Within r²SCAN, a (0 0 1) slab of TiO(SO4) in C2/c (top layer O, then 3 O, from the bulk band edges) is found to have an electron affinity of 6.6 eV. A (1 1 1) slab of monoclinic Ba2BiTaO6 (top layer O, then O and O, from the bulk band edges) was studied in HSE06, where its electron affinity equals 1.8 eV. A (0001) slab of Rb2ZrF6 in P-3m1 (top layer Rb, then 3 F, from the bulk band edges) was studied in HSE06, where its electron affinity equals 0.5 eV. Within HSE06, a (1 0 0) slab of TlGaI4 in P21/c (top layer 2 I, then Tl, from the bulk band edges) is found to have an electron affinity of 3.4 eV. Within r²SCAN, a (2 0 -1) slab of Ba2InIrO6 in C2/m (top layer In, then Ba, from the bulk band edges) is found to have an electron affinity of 3.8 eV. A (1 0 0) slab of Mg(OH)F in Pnma (top layer F, then Mg, from the bulk band edges) was studied in r²SCAN, where its electron affinity equals 1.8 eV. Within r²SCAN, a (1 0 1) slab of Cu2GaAlS4 in I-4 (top layer Cu, then S, Cu, S and Al, from the bulk band edges) is found to have an electron affinity of 3.6 eV. The (100) surface of MgCd3Te4 in P-43m (ending in half a plane of Cd over 2 Te, from the bulk band edges) was studied in r²SCAN+rVV10, where its electron affinity equals 3.9 eV. A (1 0 -2) slab of Na2BeGeO4 in P21/c (top layer Na, then O, from the bulk band edges) was studied in HSE06, where its electron affinity equals 0.7 eV. The (100) surface of Cr2XeF10 in P-1 (ending in F over XeF, from the bulk band edges) was studied in HSE06, where its electron affinity equals 6.5 eV. Within r²SCAN, a (2 1 1) slab of Cu5Sc5O13 in P1 (top layer O, then 2 O, from the bulk band edges) is found to have an electron affinity of 5.0 eV. Within HSE06, a (0 0 1) slab of CsCu5Se3 in Pmma (top layer Cs, then 2 Se, from the bulk band edges) is found to have an electron affinity of 1.6 eV. Within r²SCAN, a (1 1 0) slab of Ag2Al2SeS3 in C2 (top layer Ag, then S, from the bulk band edges) is found to have an electron affinity of 3.8 eV. The (102) surface of Sr2Sc2(B2O5)(BO3)2 in P-1 (ending in O over O and 2 O, from the bulk band edges) was studied in r²SCAN, where its electron affinity equals 1.1 eV. The (110) surface of CuGaTeS in Cc (ending in Te over Ga, from the bulk band edges) was studied in HSE06, where its electron affinity equals 3.7 eV. Within r²SCAN, a (1 1 -1) slab of MgGa2TeO6 in C2/c (top layer GaO, then MgO, from the bulk band edges) is found to have an electron affinity of 2.9 eV.